{"compound": "bare Si(100), with buckled dimers (p(2×2))", "system": "Ti atom (bonded to 4 I, and to Si of the surface) of intact adsorbed TiI4, coverage 0.85 per nm²", "method": "r²SCAN ΔSCF on r²SCAN+rVV10 geometries", "remark": "not checked against measurements; at best metastable, as a reacted form is lower; about the mean of a spin-split line; less sure for a transition metal in a compound", "initial-state part of the Ti 2p3/2 shift (relative to Ti bonded to 4 I in gaseous titanium tetraiodide) [eV]": -1.27}